Calculated properties

Formula  Space group  Method  N(E_F) [per eV per atom]
LaCuAg2  C2/c  r2SCAN  0.61
AlAuEr  Pnma, #62  r2SCAN  0.48
AlZn2La6  Immm, #71  r2SCAN  1.29
AlZr4Si  I422, #97  r2SCAN  0.75
ThNa2KF8  I-4m2, #119  r2SCAN  0.62
AgZr6Te2  P-62m, #189  r2SCAN  0.52
InMg2Sr  Cmcm, #63  r2SCAN  0.58
SnAsSe4  C2/m, #12  r2SCAN+rVV10  0.40
Ir3Rh2Nb3  Immm, #71  r2SCAN  0.74
Sn5Te4S  I4/mmm, #139  r2SCAN+rVV10  0.047
Zn5Ir2Ba  Immm, #71  r2SCAN  0.41
InPd4Sr2Ge3  P-4m2, #115  r2SCAN  0.51
Ni4CuZn3  R-3m  r2SCAN  0.50
HfSc4Y  Amm2, #38  r2SCAN  1.20
In3ZnCa2  Pmm2, #25  r2SCAN  0.38
Zr6ZnN4  Cmcm, #63  r2SCAN  0.34
Pd6Ba5Ge6  Im-3m, #229  r2SCAN  0.43
AlRu3Sc4  R-3m, #166  r2SCAN  0.49
NiMn10N8  C2/m  r2SCAN  0.33
SnCo10B3  Fm-3m, #225  r2SCAN  0.95
AlTi2Hf3  Cmmm, #65  r2SCAN  0.79
PtAgAu2  P4/mmm  r2SCAN  0.36
Ni3Ca2Sr2C5  C2/m, #12  r2SCAN  0.21
AlRuY  Pnma, #62  r2SCAN  0.47
EuNiGe3  I4mm  r2SCAN  0.42
ScNiGe  Pnma  r2SCAN  0.43
FeCrAs  F-43m, #216  r2SCAN  0.44
Rh2NiLa2  Cmce, #64  r2SCAN  0.45
Ti2Ni3Zn  P4/mmm  r2SCAN  0.87
SnIn3Ti12  Pmmm, #47  r2SCAN  0.92
Al2Ga2Rh3  R-3m, #166  r2SCAN  0.49
AlCuNi2  Cmmm, #65  r2SCAN  0.36